Simulation summary

Formula & Space group & System & Theory & Remark & Net spin moment of the cell [μB] & Largest spin moment on one atom [μB] \\
\hline
WMoS2Te2 & P-6m2 & neutral H interstitial, 24-atom cell & optB86b-vdW & doubtful & 0.023 & 0.006 \\
BiTeI & P63mc & Se substituting for I, 1 in 8 & r2SCAN & doubtful: the moment doesn't fit the electron count, so bands are partly filled on this k-mesh & 0.889 & 0.212 \\